Computed values

Boltzmann equation in r²SCAN run on Na2InReO6 (sodium indium rhenium oxide) [P2_1/c, monoclinic], temperature: 300 finished: average κ_L (r2SCAN, 300 K) = 3.27 W/(m·K), lattice thermal conductivity along the least conductive direction at room temperature (BTE, r2SCAN) = 3.00 W/(m·K), max-to-min anisotropy ratio of the phonon thermal conductivity at room temperature from r²SCAN BTE calculations = 1.14, mean fractional phonon linewidth ⟨Γ/ω⟩ at room temperature from r²SCAN = 3.0 %, fractional contribution of intermode tunnelling to κ_ph at room temperature from the phonon Boltzmann equation in r2SCAN = 16 %
Boltzmann equation in r²SCAN run on Cu2GaAlS4 [I-4] finished: average κ_L (r2SCAN, 300 K) = 8 W/(m·K)
Boltzmann equation in r²SCAN run on SmInO3 [P63cm], temperature: 300 finished: average κ_L (r2SCAN, 300 K) = 13.66 W/(m·K), lattice thermal conductivity along the least conductive direction at room temperature (BTE, r2SCAN) = 13.47 W/(m·K), max-to-min anisotropy ratio of the phonon thermal conductivity at room temperature from r²SCAN BTE calculations = 1.04, mean fractional phonon linewidth ⟨Γ/ω⟩ at room temperature from r²SCAN = 1.8 %, fractional contribution of intermode tunnelling to κ_ph at room temperature from the phonon Boltzmann equation in r2SCAN = 4 %
Boltzmann equation in r²SCAN run on GeO8Zr3 [I-42m, tetragonal] finished: average κ_L (r2SCAN, 300 K) = 4.5 W/(m·K)